BaPd2S4 in P21/m, biaxially strained by -1.6% in the (001) plane by evGW0@PBEsol => calculated E_g (direct) 1.609 eV
ordered Hf0.5Ti1.5SiC3 in P3m1, uniaxially strained by +2.4% along [11-20], zero transverse strain by B3PW91 => calculated E_g (direct) 1.921 eV
HgMoO4 in I41/a by HISS => calculated E_g (direct) 3.741 eV
ordered Hg0.4Cd0.6Se0.8Te0.2 in Imm2 by HSE => calculated E_g (direct) 0.577 eV
Pb2AlNbO6 in Fm-3m, -1.2% strain applied along the [110] axis by DD-RSH-CAM => calculated E_g (direct) 4.784 eV
ordered Ba2.5Sr0.5Ti2O7 in Amm2 by DSH => calculated E_g (direct) 4.445 eV
ordered Si0.5Ge0.5 in P-6m2 by HSE => calculated E_g (direct) 1.463 eV
Sc2CF2 in R-3m by r2SCANh => calculated E_g (direct) 2.323 eV
monoclinic BaBiO3 in C2/m, +1.5% strain applied along the [001] axis by HSE => calculated E_g (direct) 2.096 eV, E_strained − E_unstrained 1.840 meV/atom, uniaxial stress (+ tensile, − compressive) 2.420 GPa
ordered In0.25Al0.75As0.75Sb0.25 in Amm2 by B3LYP => calculated E_g (direct) 1.790 eV
Ga8N2AsP3Sb2 in C2 by r2SCANh => calculated E_g (direct) 1.595 eV, median photon energy of the optical transitions 4.816 eV
ordered Sn0.25Ge0.25Si0.5O2 in Pm by DD-r2SCANH => calculated E_g (direct) 5.610 eV
C8H16N2O8S2 in P-1, at 3 GPa by DFT-LDA => calculated E_g (direct) 2.771 eV
AsSe2 in C2/m by GW (G0W0@HSE06) => calculated E_g (direct) 1.690 eV
ZrSn3Se8 in P-3m1, +3.38% shear strain between [11-20] and [0001] by r2SCAN+D3(BJ) => calculated E_g (direct) 0.481 eV
Al2F3 in C2/m, same cell size and shape as In2F3 by GW (G0W0@r2SCAN) => calculated E_g (direct) 2.095 eV, median photon energy of the optical transitions 2.472 eV